DFT results

With PBEsol on HSE06 geometries, we obtain for a pair made of C on a lattice site and an interstitial Co atom in diamond cubic silicon (charge 0, spin 1/2, about C2v symmetry, nucleus: Si with 4 Si at 2.33 to 2.40 Å and 1 Co at 2.34 Å, 2.34 Å from the atom with the most spin, mean of 2 alike) an integrated spin magnetization in the atom's Voronoi volume of 0.032 electrons.